{"compound": "HgCdS2", "space_group": "Pna2_1, #33", "system": "Cd_i, in the growth that favours it most", "method": "r²SCAN+rVV10 with HSE06 band edges", "remark": "further charges may be stable", "formation energy in the +2 charge state with the Fermi level at the valence band maximum [eV]": -0.45, "formation energy in the +1 charge state with the Fermi level at the valence band maximum [eV]": 0.84, "formation energy in the 0 charge state with the Fermi level at the valence band maximum [eV]": 2.16}
{"compound": "AgInxGa1−xSe2 (x = 0.875)", "space_group": "I-42d, #122", "system": "random solid solution", "method": "r²SCAN+rVV10", "atomic volume [Å3/atom]": 27}
{"compound": "YRh3B2", "space_group": "P6/mmm", "system": "(11-21) surface, ending in Rh over YRh2B2", "method": "DFT-r2SCAN", "vacuum work function [eV]": 4.2}
{"compound": "CuInGeSe4", "space_group": "I-4, #82", "system": "N_Se", "method": "r²SCAN+rVV10 with HSE06 band edges", "number of unpaired electrons per defect of charge 0": 1, "number of unpaired electrons per defect of charge -1": 0.00}